DFT results

We ran rev-vdW-DF2 on SiH2 adsorbed on bare Mo(110) (coverage 0.89 per nm², intact) (remark: at best metastable, as a reacted form is lower in r2SCAN+rVV10) and found that its shortest interfacial Si-Mo bond, adsorbate Si to substrate Mo is 2.47 Å.